Calculated properties

Calculations on a (011)-oriented orthorhombic H₂STh surface (#59) with r²SCAN yield an E_vac − E_VBM of 6.19 eV.